First-principles data

| Formula | Space group | Case | Method | Result | experiment |
|---|---|---|---|---|---|
| ZnNaAsO4 | I-4 | - | RPA@r2SCAN | enthalpy of formation -1.78 eV atom⁻¹ | - |
| TaP2 | P-1 | - | r2SCAN meta-GGA | lattice parameter a 3.295 Å; b lattice parameter 4.725 Å; lattice constant c 6.798 Å; crystal density 8.434 g/cm^3; average nearest-neighbor distance ⟨dNN⟩ 2.453 Å; mean interatomic distance between phosphorus and its 5 nearest neighbouring atoms 2.579 Å | TaP2 (NbAs2 type, C2/m): density 8.41 g/cm³ |
| Sc2SeSCl2 | Pmm2 | - | rVV10 | ω_max(Γ) of the simulation cell 320.7 cm-1; energy of mixing ΔE_mix (reference states: ScSCl and ScSeCl, both in space group Pmmn) 10.11 meV atom⁻¹ | - |
| SrAuSn3 | I4mm | - | r2SCAN meta-GGA | N(E) within ~0.2 eV of EF 0.259 states/eV per atom; directionally averaged bare plasma frequency 4.664 eV; unscreened plasma energy in the basal plane 5.521 eV; direction-averaged resistivity scaling figure of merit (ρ0λ) 24.24 10⁻¹⁶ Ω m²; resistivity–mean free path product in the basal plane 17.84 10⁻¹⁶ Ω m²; ρ × λ parallel to the c axis 85.76 10⁻¹⁶ Ω m² | - |
| NiGe (nickel germanide) | P213 | - | r2SCAN meta-GGA | crystal density 8.556 g/cm^3; average nearest-neighbor distance ⟨dNN⟩ 2.423 Å; lattice parameter a 4.672 Å; Ni-site bond length averaged over the 13 nearest neighbours 2.673 Å | - |
| MgBi2O6 | P42/mnm | -1% biaxial strain in the (001) plane | PET-OMat-S (machine-learned potential) | mean atomic volume 13.3 Å^3/atom | - |
| BaLaNi2P2 (barium lanthanum nickel phosphide) | P-3m1 | with the lattice vectors of BaLaNi2As2 | SevenNet-l3i5 (machine-learned potential) | lowest zone-center optical phonon frequency (negative if imaginary) 57.58 cm-1 | - |
| Y2Zr4Pt5Rh | I4/mmm | - | PET-MAD-S 1.6 (machine-learned potential) | enthalpy of formation -1.09 eV atom⁻¹ | - |